Simulation summary

Pt3SeTe5 [P31m] by PET-OMAD-S (machine-learned potential) => shear modulus (Hill average) 18.43 GPa, Young's modulus (Hill average) 50.01 GPa, elastic constant C11 142.1 GPa, elastic constant C12 48.68 GPa, elastic constant C13 46.48 GPa, elastic constant C33 48.21 GPa
Ca2Ag6Zn [P-3m1] by PET-MAD-S 1.6 (machine-learned potential) => shear modulus (Hill average) 14.70 GPa, Young's modulus (Hill average) 40.91 GPa, elastic constant C11 91.19 GPa, elastic constant C12 46.16 GPa, elastic constant C13 54.35 GPa, elastic constant C33 75.02 GPa
BaNi2Ge [P63/mmc] by PET-OMat-S (machine-learned potential) => shear modulus (Hill average) 27.09 GPa, Young's modulus (Hill average) 71.22 GPa, elastic constant C11 148.0 GPa, elastic constant C12 69.66 GPa, elastic constant C13 22.68 GPa, elastic constant C33 87.80 GPa
ZrNb2CN2 [P-3m1] by PET-OMat-S (machine-learned potential) => shear modulus (Hill average) 118.7 GPa, Young's modulus (Hill average) 306.7 GPa, elastic constant C11 395.3 GPa, elastic constant C12 139.3 GPa, elastic constant C13 194.9 GPa, elastic constant C33 363.5 GPa
FrRb2Br3 [P-3m1] by PET-MAD-S 1.6 (machine-learned potential) => shear modulus (Hill average) 4.89 GPa, Young's modulus (Hill average) 12.76 GPa, elastic constant C11 16.91 GPa, elastic constant C12 5.41 GPa, elastic constant C13 9.42 GPa, elastic constant C33 15.49 GPa
InAlS3 [C2/m] by MACE-MPA-0+D3(BJ) (machine-learned potential) => shear modulus (Hill average) 18.78 GPa, Young's modulus (Hill average) 48.24 GPa, Poisson's ratio (Hill average) 0.284
Fe5Co4 [I4/mmm] by EAM (force field) => shear modulus (Hill average) 69.67 GPa, Young's modulus (Hill average) 185.8 GPa, elastic constant C11 222.6 GPa, elastic constant C12 168.5 GPa, elastic constant C13 167.2 GPa, elastic constant C33 220.6 GPa
Sc4Mo4B3C3 [P-1] by PET-OMAD-S (machine-learned potential) => shear modulus (Hill average) 96.92 GPa, Young's modulus (Hill average) 237.3 GPa, highest zone-centre vibration of the computed cell 666.0 cm⁻¹, energy of mixing from Sc2Mo2C3 and Sc2Mo2B3 in the C2/m structure 10.13 meV/atom, Poisson's ratio (Hill average) 0.224, longitudinal speed of sound in a polycrystal 6.932 km/s
Si2Se [P21/m] by BEEF-vdW => shear modulus (Hill average) 18.28 GPa, Young's modulus (Hill average) 44.55 GPa, Poisson's ratio (Hill average) 0.219
Hf2TaC2N [P3m1] by MACE-MPA-0 (machine-learned potential) => shear modulus (Hill average) 173.9 GPa, Young's modulus (Hill average) 437.0 GPa, elastic constant C11 536.9 GPa, elastic constant C12 180.6 GPa, elastic constant C13 183.4 GPa, elastic constant C33 526.1 GPa
PbTa2V2O11 [R-3m] by SevenNet-l3i5 (machine-learned potential) => shear modulus (Hill average) 34.80 GPa, Young's modulus (Hill average) 92.48 GPa, elastic constant C11 162.1 GPa, elastic constant C12 80.98 GPa, elastic constant C13 57.91 GPa, elastic constant C33 113.5 GPa
PtSCl2 [P-1] by rev-vdW-DF2 => shear modulus (Hill average) 11.94 GPa, Young's modulus (Hill average) 30.20 GPa, Poisson's ratio (Hill average) 0.265
Y8SnSb3Te4 [R-3m] by MACE-MPA-0 (machine-learned potential) => shear modulus (Hill average) 31.59 GPa, Young's modulus (Hill average) 79.59 GPa, elastic constant C11 96.07 GPa, elastic constant C12 29.44 GPa, elastic constant C13 41.87 GPa, elastic constant C33 78.60 GPa
RuCo2NiPtAl5 [Amm2] by PET-OMat-S (machine-learned potential) => shear modulus (Hill average) 77.29 GPa, Young's modulus (Hill average) 202.1 GPa, highest zone-centre vibration of the computed cell 376.3 cm⁻¹, energy of mixing from RuCo2Ni2Al5 and RuCo2Pt2Al5 in the Amm2 structure 7.182 meV/atom, Poisson's ratio (Hill average) 0.308, longitudinal speed of sound in a polycrystal 5.936 km/s
Fr3CuAg2Sb2 [C2/m] by DFT-HSE06 => shear modulus (Hill average) 5.22 GPa, Young's modulus (Hill average) 14.06 GPa, Poisson's ratio (Hill average) 0.348, longitudinal speed of sound in a polycrystal 1.887 km/s, transverse speed of sound in a polycrystal 0.911 km/s, elastic Debye temperature 89.62 K
Cs5CuSb2 [R-3m] by MACE-MPA-0+D3(BJ) (machine-learned potential) => shear modulus (Hill average) 5.27 GPa, Young's modulus (Hill average) 14.15 GPa, elastic constant C11 26.28 GPa, elastic constant C12 9.24 GPa, elastic constant C13 6.54 GPa, elastic constant C33 38.74 GPa
Ti3Se [Cmcm] by MACE-MPA-0 (machine-learned potential) => shear modulus (Hill average) 51.89 GPa, Young's modulus (Hill average) 138.4 GPa, Poisson's ratio (Hill average) 0.334, longitudinal speed of sound in a polycrystal 6.083 km/s, transverse speed of sound in a polycrystal 3.036 km/s, elastic Debye temperature 399.1 K
spinel zinc aluminum selenide by MACE-MPA-0+D3(BJ) (machine-learned potential) => shear modulus (Hill average) 33.47 GPa, Young's modulus (Hill average) 88.13 GPa, elastic constant C11 105.8 GPa, elastic constant C12 67.24 GPa, elastic constant C44 48.39 GPa, Poisson's ratio (Hill average) 0.317
FeNi6 [Immm] by EAM (force field) => shear modulus (Hill average) 76.65 GPa, Young's modulus (Hill average) 199.7 GPa, Poisson's ratio (Hill average) 0.303, longitudinal speed of sound in a polycrystal 5.549 km/s, transverse speed of sound in a polycrystal 2.951 km/s, elastic Debye temperature 441.4 K
Cs2RbCr3Se6 [Cm] by DFT-HSE06 => shear modulus (Hill average) 28.05 GPa, Young's modulus (Hill average) 69.83 GPa, largest spin moment on one atom 3.238 μB, energy of mixing from RbCrSe2 and CsCrSe2 in the R3m structure 3.371 meV/atom, Poisson's ratio (Hill average) 0.245, longitudinal speed of sound in a polycrystal 3.980 km/s
Cd4Hg3S6Se [Cm] by DFT-PBEsol => shear modulus (Hill average) 16.53 GPa, Young's modulus (Hill average) 45.39 GPa, Poisson's ratio (Hill average) 0.373
Mg6Ir2Ag [P-3m1] by MACE-MPA-0 (machine-learned potential) => shear modulus (Hill average) 29.87 GPa, Young's modulus (Hill average) 80.07 GPa, elastic constant C11 153.5 GPa, elastic constant C12 71.44 GPa, elastic constant C13 41.59 GPa, elastic constant C33 141.2 GPa
AuAlSeS [Cm] by SG4 => shear modulus (Hill average) 23.92 GPa, Young's modulus (Hill average) 65.02 GPa, highest zone-centre vibration of the computed cell 449.5 cm⁻¹, Poisson's ratio (Hill average) 0.359, longitudinal speed of sound in a polycrystal 4.011 km/s, transverse speed of sound in a polycrystal 1.881 km/s
Hf2Ni2GaBi [I-42d] by SevenNet-l3i5 (machine-learned potential) => shear modulus (Hill average) 35.98 GPa, Young's modulus (Hill average) 98.79 GPa, elastic constant C11 195.7 GPa, elastic constant C12 95.91 GPa, elastic constant C13 96.79 GPa, elastic constant C33 196.8 GPa